Within DSH, the Hf_Mg defect in wurtzite MgTe (space group P63mc) (1 out of 18) is found to have a computed largest energy gap near the Fermi level of 2.276 eV, a computed highest occupied to lowest unoccupied eigenvalue gap of 1.608 eV, a total spin magnetic moment of the cell of 2 μ_B and a maximum local spin moment of 1.219 μ_B. In experiments on undoped MgTe (β, wurtzite, P63mc), the band gap is 3.49 eV (direct).
The Ti_Zn defect in Al2O4Zn spinel (space group Fd-3m) (1 out of 8) was studied in PBEsol (remark: doubtful: the moment doesn't fit the electron count, so bands are partly filled on this k-mesh), where its computed largest energy gap near the Fermi level equals 4.049 eV and its computed highest occupied to lowest unoccupied eigenvalue gap equals 0.000 eV.
ordered In1.5Al0.5Se3 (space group Cm) was studied in HSE06+D3(BJ), where its computed largest energy gap near the Fermi level equals 1.044 eV and its computed highest occupied to lowest unoccupied eigenvalue gap equals 1.044 eV.
Within M06-HF, the V_Cd⁰ defect (site 1 of 3) in ordered Cd0.6Zn0.4S0.8Te0.2 (space group Imm2) (supercell size: 30 atoms) is found to have a computed largest energy gap near the Fermi level of 6.600 eV and a computed highest occupied to lowest unoccupied eigenvalue gap of 6.600 eV.
Within revTPSS, a neutral S-on-Pb antisite (site 1 of 2) in Pb3SnS4 (space group Amm2) (24-atom cell) is found to have a computed largest energy gap near the Fermi level of 0.245 eV and a computed highest occupied to lowest unoccupied eigenvalue gap of 0.073 eV.
Within HSE06, Bi substituting for Se in CdZn2SSe2 (space group I-4m2) (1 in 10) is found to have a computed largest energy gap near the Fermi level of 0.800 eV, a computed highest occupied to lowest unoccupied eigenvalue gap of 0.800 eV, a total spin magnetic moment of the cell of 1 μ_B and a maximum local spin moment of 0.241 μ_B.
The Au_Mg defect in ordered Mg0.25Zn0.75S0.25Se0.75 (space group Cm) (1 out of 4) was studied in DD-r²SCANH (remark: doubtful: a missing or small moment may come from starting with too little spin, or none), where its computed largest energy gap near the Fermi level equals 2.247 eV, its computed highest occupied to lowest unoccupied eigenvalue gap equals 0.000 eV, its total spin magnetic moment of the cell equals 0.000 μ_B and its maximum local spin moment equals 0.000 μ_B.
The V_Zn⁰ defect in ordered Cd0.25Hg0.25Zn0.5Te (space group Pmm2) (supercell size: 32 atoms) was studied in r2SCAN, where its computed largest energy gap near the Fermi level equals 1.019 eV and its computed highest occupied to lowest unoccupied eigenvalue gap equals 0.000 eV.